Computed values

zincblende Si$_{0.5}$Sn$_{0.5}$, biaxial ε$_∥$ = +0.75%, (111) plane
functional: r²SCAN
lowest q = 0 optical phonon frequency ν$_{opt}$ (minus sign if imaginary): 343.7 cm-1

rhombohedral Ni-Al compound Ni$_3$Al$_4$ (R-3m)
functional: MACE-MPA-0 (machine-learned potential)
lowest q = 0 optical phonon frequency ν$_{opt}$ (minus sign if imaginary): 123.5 cm-1

tetragonal Pt-Pd-Cu compound PtPd$_2$Cu$_9$ (P4/mmm)
functional: EAM (force field)
lowest q = 0 optical phonon frequency ν$_{opt}$ (minus sign if imaginary): 67.20 cm-1

monoclinic ordered Sr$_{0.5}$Ca$_{0.5}$O$_2$ (C2)
functional: GGA-PBEsol
lowest q = 0 optical phonon frequency ν$_{opt}$ (minus sign if imaginary): 130.9 cm-1
ε$_∞$ (isotropic average): 3.454
orientationally averaged refractive index in the long-wavelength limit: 1.859

cubic MnIrCoGe (manganese iridium cobalt germanide) (F-43m)
functional: HSE12s
lowest q = 0 optical phonon frequency ν$_{opt}$ (minus sign if imaginary): 164.5 cm-1

tetragonal SrCdTi$_2$N$_4$ (strontium cadmium titanium nitride) (P4mm)
functional: GGA-PBEsol
lowest q = 0 optical phonon frequency ν$_{opt}$ (minus sign if imaginary): -102.0 cm-1

tetragonal U-Ni-Ga compound UNiGa$_5$ (P4/mmm)
functional: PET-OMat-S (machine-learned potential)
remark: not the ground state
lowest q = 0 optical phonon frequency ν$_{opt}$ (minus sign if imaginary): 92.50 cm-1

rhombohedral BaTiO3 (R3m)
functional: r²SCAN+D3(BJ)-ATM
lowest q = 0 optical phonon frequency ν$_{opt}$ (minus sign if imaginary): 174.2 cm-1
ε$_∞$ (isotropic average): 5.331
orientationally averaged refractive index in the long-wavelength limit: 2.309
optical anisotropy Δn (n$_e$ − n$_o$): -0.098
experimental value: BaTiO3 (P4mm): electronic permittivity = 5.76 (approximate, square of visible refractive index 2.4), refractive index = 2.365 (at 546 nm), size of the birefringence = 0.064 (single crystal, at 600 nm)